First-principles data

reaction RuF₂* + H* → RuF* + HF* on the Ru(0001) surface
functional: rev-vdW-DF2
remark: this method missed its lab check; a lower path, on which other bonds change too, may exist
barrier height from the separately adsorbed reactants: 1.13 eV

amorphous In-Ga-Zn-O (In:Ga:Zn = 2:1:2), O atom (bonded to 2 In and 1 Zn; 3.39 Å from the defect) at interstitial H (charge +1; as a hydroxyl; nearest metals In at 2.6 Å, In at 2.7 Å, Zn at 2.7 Å, Zn at 2.8 Å and Zn at 3.0 Å)
functional: LAK on r2SCAN geometries
remark: such values missed their lab check; a learned potential made the glass
¹⁷O quadrupole coupling C_Q (eQV_zz/h): 4.16 MHz

(101) surface of α-cristobalite SiO₂ with a single-silanol density of 4.9 nm⁻², etch step (*O)3SiBr + HCl(g) → (*O)2SiBrCl + *OH (HCl breaking the Si-O back bond), in-plane cell area of 1.63 nm²
functional: HSE06-D3(BJ)//r2SCAN+rVV10 with a CCSD(T) cluster correction
remark: r2SCAN+rVV10 missed its lab check on barriers
activation energy from the adsorbed state: 1.89 eV
ΔE_TS vs. isolated reactants: 1.55 eV
reverse activation barrier: 0.50 eV

zirconium diboride (ZrB₂) (P6/mmm), copper diffusion by exchange with a vacancy, substitutional on the Zr site, paired with V_Zr
functional: RPBE on r2SCAN geometries
remark: not checked against measurements; may not be converged with the cell's size
E_b(solute–vacancy), with E_b > 0 for attraction: -0.11 eV